Calculated properties

With r2SCAN+rVV10, we obtain for zinc indium sulfide in P6_3mc, #186 a net magnetization of 0.00 Bohr magnetons per atom.
Calculations on Ir1 O4 Ta1 in Cmmm, #65 with DFT-r2SCAN yield a net magnetization of 0.00 Bohr magnetons per atom.
With DFT-r2SCAN, we obtain for C1 Ti3 in Immm, #71 a net magnetization of 0.00 Bohr magnetons per atom.
Calculations on La3 Ni6 Zn5 in Immm, #71 with DFT-r2SCAN yield a net magnetization of 0.00 Bohr magnetons per atom.
Calculations on chalcopyrite BeGeAs2 with DFT-HSE06 yield a net magnetization of 0.00 Bohr magnetons per atom.
Calculations on GaAlN2 in Pna21 with r2SCANh yield a net magnetization of 0.00 Bohr magnetons per atom.
With DFT-r2SCAN, we obtain for barium gallate in P2_1, #4 a net magnetization of 0.00 Bohr magnetons per atom.
With DFT-r2SCAN, we obtain for La1 O11 Sr2 Ta3 in Immm, #71 a net magnetization of 0.00 Bohr magnetons per atom.
Calculations on Ho5 Pd1 Sb2 in Pnma, #62 with r2SCAN+rVV10 (remark: 4f moments left out; the magnetic order is undecided) yield a net magnetization of 0.11 Bohr magnetons per atom.
Calculations on Be4 Se1 Te3 in P-4m2, #115 with r2SCAN+rVV10 yield a net magnetization of 0.00 Bohr magnetons per atom.
With r2SCAN+rVV10, we obtain for Ba1 Li2 Sn1 Te4 in I-42m, #121 a net magnetization of 0.00 Bohr magnetons per atom.
With r2SCAN+rVV10, we obtain for S1 Sc1 Se2 in P2_1/m, #11 a net magnetization of 0.00 Bohr magnetons per atom.
Calculations on B2 ScPd with DFT-PBEsol yield a net magnetization of 0.00 Bohr magnetons per atom.
Calculations on Au1 Ca3 N1 in Pnma, #62 with DFT-r2SCAN yield a net magnetization of 0.00 Bohr magnetons per atom.
Calculations on As32 Be16 Sn15 Tc1 in P-4, #81 with DFT-r2SCAN (remark: the magnetic order is undecided) yield a net magnetization of 0.02 Bohr magnetons per atom.
Calculations on orthorhombic lanthanum chromite with DFT-r2SCAN yield a net magnetization of 0.00 Bohr magnetons per atom.